Calculated properties

The reaction [C2H5S]* + MoO2Cl2 → Cl* + [C2H5S]MoO2Cl at a full inhibitor layer of ethanethiol (bound by EtSH + OH* → C2H5S* + H2O; 4.5 per nm²) on amorphous Al2O3 with 7.2×10¹⁴ OH/cm² (1.11 nm² supercell, gas pressure 10 Pa) was studied in transition-state theory on r2SCAN+rVV10 (remark: not checked against measurements; one patch of a glass that a learned potential made; the slab has a lower form; with estimated vibrations), where its Ea(from adsorbed state, 400 °C) in the Arrhenius rate law equals 0.59 eV, its base-10 logarithm of the Arrhenius A factor for reaction from the adsorbed precursor state in s⁻¹ at 400 °C equals 13.2, its log k (base 10, k in s⁻¹) for the surface reaction from the adsorbed state at 400 °C equals 8.8, its decadic logarithm of the reverse reaction rate constant, k in s⁻¹, at 400 °C equals 7.9 and its log10 of the reaction probability per surface collision at 400 °C equals -3.2.
Within transition-state theory on r2SCAN+rVV10, the reaction O-[C5H13O2Si]* + Hf(MeCp)2Me(OMe) → O-Hf(MeCp)2(OMe)* + [C5H13O2Si]Me (Hf(MeCp)2Me(OMe) = methoxo(methyl)bis(methylcyclopentadienyl)hafnium) at a full inhibitor layer of trimethoxy(propyl)silane (bound by Si(nPr)(OMe)3 + H* → SiC5H13O2* + CH4O; 2.8 per nm²) on amorphous SiO2 with 4.1 OH per nm² (1.45 nm² cell, gas at 10 Pa) (remark: not checked against measurements; from a constrained structure, not a true saddle; one patch of a glass that a learned potential made; the slab has a lower form; with estimated vibrations) is found to have an Ea(from adsorbed state, 250 °C) in the Arrhenius rate law of 3.72 eV, a base-10 logarithm of the Arrhenius A factor for reaction from the adsorbed precursor state in s⁻¹ at 250 °C of 11.2, a log k (base 10, k in s⁻¹) for the surface reaction from the adsorbed state at 250 °C of -24.7 and a log10 of the reaction probability per surface collision at 250 °C of -37.8.
Within transition-state theory on HSE06-D3(BJ)//r2SCAN+rVV10, the reaction [C6H4N3]* + MoCl5 → Cl* + [C6H4N3]MoCl4 at a full inhibitor layer of benzotriazole (bound by benzotriazole + NH2* → C6H4N3* + NH3; 3.4 per nm²) on a-Si3N4 with 4.3 NH2/nm² and 4.3 NH/nm² (1.16 nm² supercell, gas pressure 10 Pa) (remark: not checked against measurements; from a constrained structure, not a true saddle; its edge-sharing tetrahedra may be unusually reactive; one patch of a glass that a learned potential made; the slab has a lower form; with estimated vibrations) is found to have an Ea(from adsorbed state, 400 °C) in the Arrhenius rate law of 1.28 eV, a log k (base 10, k in s⁻¹) for the surface reaction from the adsorbed state at 400 °C of 1.1, a decadic logarithm of the reverse reaction rate constant, k in s⁻¹, at 400 °C of 6.5 and a log10 of the reaction probability per surface collision at 400 °C of -10.3.
Within transition-state theory on r2SCAN+rVV10, the reaction [C2H5S]* + HfCl4 → Cl* + [C2H5S]HfCl3 at a full inhibitor layer of ethanethiol (bound by EtSH + OH* → C2H5S* + H2O; 3.3 per nm²), less one molecule per cell, on amorphous HfO2 with 6.7 OH per nm² (1.19 nm² cell, gas at 10 Pa) (remark: not checked against measurements; from a constrained structure, not a true saddle; one patch of a glass that a learned potential made; the true top may be higher; with estimated vibrations) is found to have an Ea(from adsorbed state, 250 °C) in the Arrhenius rate law of 1.15 eV, a base-10 logarithm of the Arrhenius A factor for reaction from the adsorbed precursor state in s⁻¹ at 250 °C of 13.1, a log k (base 10, k in s⁻¹) for the surface reaction from the adsorbed state at 250 °C of 2.1 and a log10 of the reaction probability per surface collision at 250 °C of 0.0.
Within transition-state theory on optB88-vdW//r2SCAN+rVV10, the reaction HfCp(NMe2)3 → C11H22HfN3* + H* (by C-H scission; HfCp(NMe2)3 = (cyclopentadienyl)tris(dimethylamido)hafnium) at a full inhibitor layer of 2,2,6,6-tetramethyl-3,5-heptanedione (enol) (bound by Hthd → C11H19O2* + ½ H2; 1.3 per nm²), less one molecule per cell, on W (110), bare (1.48 nm² supercell, gas pressure 10 Pa) (remark: not checked against measurements; with estimated vibrations) is found to have an Ea(from adsorbed state, 250 °C) in the Arrhenius rate law of 0.46 eV, a log k (base 10, k in s⁻¹) for the surface reaction from the adsorbed state at 250 °C of 8.7, a decadic logarithm of the reverse reaction rate constant, k in s⁻¹, at 250 °C of 2.0 and a log10 of the reaction probability per surface collision at 250 °C of 0.0.
Within transition-state theory on r2SCAN+rVV10, the reaction MoCl5 → MoCl4* + Cl* at a full inhibitor layer of 3-hexyne (bound by hexyne → C6H9* + ½ H2; 3.2 per nm²), less one molecule per cell, on bare Ru(0001) (1.57 nm² cell, gas at 10 Pa) (remark: not checked against measurements; an unconfirmed saddle; with estimated vibrations) is found to have an Ea(from adsorbed state, 400 °C) in the Arrhenius rate law of 0.59 eV, a base-10 logarithm of the Arrhenius A factor for reaction from the adsorbed precursor state in s⁻¹ at 400 °C of 13.2, a log k (base 10, k in s⁻¹) for the surface reaction from the adsorbed state at 400 °C of 8.8, a decadic logarithm of the reverse reaction rate constant, k in s⁻¹, at 400 °C of 0.1 and a log10 of the reaction probability per surface collision at 400 °C of 0.0.